According to PBEsol, Mg₄SnSiO₈ (space group P3m1) has a calculated energy band gap of 3.0 eV.
According to GLLB-SC, calcium dioxide (CaO₂) (space group Cmcm) ((001) plane strained biaxially by -1.5%) has a calculated energy band gap of 5.2 eV.
According to rVV10, LaPtI (space group P3̄m1) (+2.25% biaxial strain parallel to (0001), zero out-of-plane strain) has a calculated energy band gap of 1.0 eV.
At the HISS level, Hf₃FeCo₂Pt₆ (space group C2/m) shows a calculated energy band gap of 0.0 eV.
According to r2SCAN, double perovskite cesium sodium yttrium fluoride has a calculated energy band gap of 8.1 eV.
At the SCAN+rVV10 level, Ga₃AlAs₂Sb₂ (space group Pmm2) shows a calculated energy band gap of 0.3 eV.
At the HSE06 level, CuAgCd₂Ga₂Se₆ (space group P1) shows a calculated energy band gap of 0.8 eV.
At the HSE06 level, Cd₃Hg₃Se₂Te₄ (space group Cm) shows a calculated energy band gap of 0.6 eV.
At the optB88-vdW level, alpha′-Ag₃In (space group Pm3̄m) shows a calculated energy band gap of 0.0 eV.
According to DD-r²SCANH, sphalerite (zinc monosulfide) has a calculated energy band gap of 3.9 eV. In the lab, ZnS (F-43m) shows a band gap of 3.8 eV (cubic, single crystal).
According to DD-r²SCANH, TlInCd2F4Cl2 (space group I4mm) has a calculated energy band gap of 3.7 eV.
According to WC, ZrPd3 (space group Pm-3m) has a calculated energy band gap of 0.0 eV.
According to PBE0, CsGeSbI₆ (space group P312) has a calculated energy band gap of 3.7 eV.
At the HSE06 level, LiAu₂SbS₄ (space group I4̄) shows a calculated energy band gap of 1.0 eV.
According to HSE06, ZrZn₃ (space group P6₃/mmc) has a calculated energy band gap of 0.0 eV.
According to r²SCAN+SOC, Pb₃Si₄Ge₇ (space group R3m) (fixed Sn₃Si₄Ge₇ cell) has a calculated energy band gap of 0.0 eV.